Computed values

* CaMgSn2O6 in P4/mmm: HSE06 calculated band gap 3.20 eV